Computed values

Crystal; Space group; Method; Result
NiInTiS3; P21/m; DFT-r2SCAN; "shear modulus of elasticity 23.8 GPa; modulus of elasticity 58.5 GPa; Poisson's ratio (μ) 0.23; ρ 4.51 g/cm3; bulk modulus 31.9 GPa; universal anisotropic index 1.7"
CrMn4Ti3; #123; DFT-r2SCAN; "CIE L* 72; CIE a* 3; colour coordinate b* -2; chroma (C*ab) 3"
CsGeI6Pr; #149; r²SCAN+rVV10; energy separation ΔE to the next valence band 0.49 eV
Pd3Au; Imm2; DFT-r2SCAN; magnetic moment per atom 0.22 Bohr magnetons per atom